Rb<sub>3</sub>YPu<sub>2</sub>Te<sub>6</sub> (space group #12) | r2SCAN+rVV10 shifted to the HSE06 gap | refractive index at long wavelengths: 2.35 | electronic permittivity: 5.53 | refractive index at 589 nm: 2.57 | birefringence at long wavelengths: 0.194 | birefringence at 589 nm: 0.347 | onset of direct absorption at 1 per μm: 2.28 eV
AuF<sub>2</sub> (gold difluoride) (space group #140) | r2SCAN shifted to the HSE06 gap | refractive index at long wavelengths: 2.25 | electronic permittivity: 5.06 | refractive index at 589 nm: 3.10 | birefringence at long wavelengths: 0.302 | birefringence at 589 nm: 0.579 | onset of direct absorption at 1 per μm: 2.03 eV
RbSn<sub>2</sub>BrCl<sub>4</sub> (space group #140) | r2SCAN+rVV10 shifted to the HSE06 gap | refractive index at long wavelengths: 2.07 | electronic permittivity: 4.29 | refractive index at 589 nm: 2.17 | birefringence at long wavelengths: 0.138 | birefringence at 589 nm: 0.194 | Abbe number: 13
PbVF<sub>6</sub> (space group #2) | r2SCAN+U shifted to the HSE06 gap | refractive index at long wavelengths: 1.68 | electronic permittivity: 2.82 | refractive index at 589 nm: 1.71 | birefringence at long wavelengths: 0.041 | birefringence at 589 nm: 0.051 | Abbe number: 29
AgCoF<sub>4</sub> (space group #2) | r2SCAN+U shifted to the HSE06 gap | refractive index at long wavelengths: 1.92 | electronic permittivity: 3.69 | refractive index at 589 nm: 2.72 | birefringence at long wavelengths: 0.438 | birefringence at 589 nm: 1.245 | onset of direct absorption at 1 per μm: 2.01 eV
BaSe<sub>2</sub>F<sub>10</sub> (space group #15) | r2SCAN+rVV10 shifted to the HSE06 gap | refractive index at long wavelengths: 1.63 | electronic permittivity: 2.66 | refractive index at 589 nm: 1.65 | birefringence at long wavelengths: 0.107 | birefringence at 589 nm: 0.113 | Abbe number: 52
Cs<sub>2</sub>PbTeSe (space group #11) | r2SCAN+rVV10 shifted to the HSE06 gap | refractive index at long wavelengths: 2.36 | electronic permittivity: 5.58 | refractive index at 589 nm: 2.78 | birefringence at long wavelengths: 0.271 | birefringence at 589 nm: 0.730 | onset of direct absorption at 1 per μm: 1.88 eV
AcH<sub>2</sub>I (space group #164) | r2SCAN+rVV10 shifted to the HSE06 gap | refractive index at long wavelengths: 2.17 | electronic permittivity: 4.72 | refractive index at 589 nm: 2.26 | birefringence at long wavelengths: 0.007 | birefringence at 589 nm: 0.008 | Abbe number: 19